Simulation summary

[SOGGA] BaZrPd2Sb2 (P-3m1), (11-20) surface, 9.1 Å film: work function Φ = 3.53 eV